Calculated properties

crystal & theory & remark & barrier height from the separately adsorbed reactants [eV] \\
\hline
reaction Mo(C6H6)2* + O* → Mo(cyclo[CCHCHCHCHCH])(C6H6)* + OH* on Mo(321) & r2SCAN+rVV10//rev-vdW-DF2 & the same calculation in rev-vdW-DF2 missed its lab check & 1.86 \\
the reaction cyclo[C(C(CH)(CH3))CHCHC(CH3)CHCH]* + O* → cyclo[C(C(C)(CH3))CHCHC(CH3)CHCH]* + OH* on Ru(0001) & optB88-vdW//rev-vdW-DF2 & the same calculation in rev-vdW-DF2 missed its lab check & 1.54 \\
AlCl3* + RhCl3* → AlCl4* + RhCl2* on RhAl(110) (Al/Rh termination) & optB88-vdW//rev-vdW-DF2 & the same calculation in rev-vdW-DF2 missed its lab check; close to its periodic image, so may depend on the cell's size; an earlier saddle may be higher; further bonds break past the saddle; the top lies below the separated reactants or products & -0.04 \\
the reaction Mo((CH3)3CNH)(NH)* + H* → Mo(NH)* + (CH3)3CNH2* on Mo/N-terminated β-Mo2N(001) & r2SCAN+rVV10//rev-vdW-DF2 & the same calculation in rev-vdW-DF2 missed its lab check; only an estimate, as no saddle converged & 2.34 \\